Simulation summary

crystal, system, theory, remark, energy of the heaped or upright form less the flat-lying form [eV]
"a 3-atom Ti cluster on TiN(111), with a full layer of O in the places of the next N", unreacted with the surface, r2SCAN+rVV10, this method missed its lab check; its magnetic state differs between methods; an idealized termination, 1.94